Computed values

* a-In–Ga–Zn–O with cation ratio In:Ga:Zn = 1:3:2, Zn atom (neighbours O at 1.92, 1.94, 1.95 and 2.08 Å; nearest metal Zn at 2.80 Å; 2.45 Å from the defect) at interstitial H (charge 0; as H on metal; nearest metals Zn at 1.9 Å, Zn at 2.5 Å, Ga at 2.5 Å, Zn at 2.7 Å and Ga at 3.0 Å): r2SCAN meta-GGA (remark: a learned potential made the glass; the structure isn't a minimum in HSE06; this form is never the stable one in HSE06) s-like net spin within the atom's PAW radius -0.003 electrons, p-orbital spin population in the atom's PAW sphere -0.003 electrons, d spin density integrated over the atom's PAW sphere 0.003 electrons
* SiO₂/Si(110) structure after nitridation, O atom (bonded to 2 Si at 1.60 to 1.66 Å with an angle of 158°; 3.2 Å from the defect's centre; 0.7 Å into the amorphous SiO2 from the interface) at a Si dangling bond (backed by three Si, a centre of the Pb family) (charge -1; 0.4 Å into the Si from the interface) in a stack: HSE06 hybrid DFT (remark: one small model of the interface) net charge on O from ground-state IAO population analysis -0.91 e